With HSE06, we obtain for Gd3Pb7 (space group Cmmm) an average volume per atom of 28.8 A^3/atom.

With LDA, we obtain for ScI3 (space group P6_3/m, #176) (started as P63/m) an average volume per atom of 37.0 A^3/atom.

With r2SCAN, we obtain for Pb3Te2Br2 (space group C2/m, #12) an average volume per atom of 38.3 A^3/atom.

With r2SCAN, we obtain for Ni6SiSb (space group P4/mmm, #123) an average volume per atom of 11.5 A^3/atom.

Calculations on VWS2Se2 (space group P-3m1, #164) with r2SCAN+D3(BJ)-ATM yield an average volume per atom of 19.2 A^3/atom.

Calculations on WSSe (space group Pm, #6) with GFN1-xTB (tight binding) (remark: doubtful: it relaxed to a cell whose proportions differ from the given one's by over 8%) yield an average volume per atom of 17.9 A^3/atom.

Calculations on CTe2 (space group Pa-3) with r2SCAN+rVV10 yield an average volume per atom of 35.3 A^3/atom.

With HSE12, we obtain for ZrCo2Sb (space group P63/mmc) an average volume per atom of 15.1 A^3/atom.